Computed values

harmonic transition-state theory on optB88-vdW//rev-vdW-DF2 gives the reaction of adsorbed H₂O with adsorbed O to give 2 adsorbed OH on Ir(100) (remark: the same calculation in rev-vdW-DF2 missed its lab check on barriers; a lower minimum than the products' lies just after the saddle) a log10 of the reverse reaction rate per site in s⁻¹ at unit coverages and 300 °C of 10.8.
harmonic transition-state theory on RPBE//rev-vdW-DF2 gives the ALD surface step SiH₄* + Cl* → SiH₃* + HCl* on Rh(211) with 5.6 nm⁻² of preadsorbed Cl (cell cross-section 1.07 nm^2) (remark: an adsorbed state may be short-lived; only an estimate, as no saddle converged) a log10 of the reverse reaction rate per site in s⁻¹ at unit coverages and 300 °C of -5.1.
harmonic transition-state theory on RPBE//rev-vdW-DF2 gives the step SiH₂I₂* → SiHI₂* + H* on Cp-precovered CoSi(100) (Co/Si termination, 1.9 Cp nm⁻²) (cell cross-section 1.56 nm^2) a log10 of the reverse reaction rate per site in s⁻¹ at unit coverages and 300 °C of 9.6 and a log10 of the reactive sticking coefficient at 300 °C, neglecting site blocking by the layer of 0.0.
harmonic transition-state theory on RPBE//rev-vdW-DF2 gives the SiH₂I₂* → SiHI₂* + H* step on a NiSi(111) slab with Ni/Si termination and 1.9 acac per nm² already adsorbed (1.54 nm² cell, acac: acetylacetonate) (remark: a lower path may have been missed; the saddle is mainly another motion than the bond's breaking) a log10 of the reverse reaction rate per site in s⁻¹ at unit coverages and 300 °C of 2.0 and a log10 of the reactive sticking coefficient at 300 °C, neglecting site blocking by the layer of -11.5.
harmonic transition-state theory on rev-vdW-DF2 predicts that the reaction Co(acac)3* → Co(acac)2* + acac* on Si-terminated CoSi2(111) precovered with 4.0 Si per nm² (1.49 nm² cell, acac: acetylacetonate) (remark: this method missed its lab check on clean surfaces' barriers; the surface itself rearranges; DFT didn't follow the whole path) has a log10 of the reverse reaction rate per site in s⁻¹ at unit coverages and 300 °C of -3.0.
harmonic transition-state theory on RPBE//rev-vdW-DF2 gives the reaction SiH3SiHSiH3* → SiH3SiH* + SiH3* on Si-terminated TiSi(210) (axes b < c < a) a log10 of the reverse reaction rate per site in s⁻¹ at unit coverages and 300 °C of 10.0.
harmonic transition-state theory on RPBE//rev-vdW-DF2 gives the reaction CuI* + Al* → AlI* + Cu* on Al-terminated θ-CuAl2(001) precovered with 15.7 Al per nm² (cell cross-section 1.46 nm^2) (remark: the surface itself rearranges; an adsorbed state may be short-lived; the barrier may be too low, as DFT didn't follow the whole path; DFT didn't follow the whole path) a log10 of the reverse reaction rate per site in s⁻¹ at unit coverages and 300 °C of 6.0.
harmonic transition-state theory on rev-vdW-DF2 gives the reaction TiCpCl3* + SiI3* → TiCpCl2* + SiClI3* on Si/Ti-terminated Ti5Si3(0001) (remark: this method missed its lab check on barriers; the program warned about an electronic state; an adsorbate's ring lies on the surface, and has nearly left its metal; an adsorbed state has a lower form, perhaps behind a barrier; a pose with a barely broken bond is lower; the path may rise further; a much lower path may exist; only an estimate, as no saddle converged; further bonds break past the saddle) a log10 of the reverse reaction rate per site in s⁻¹ at unit coverages and 300 °C of 2.2.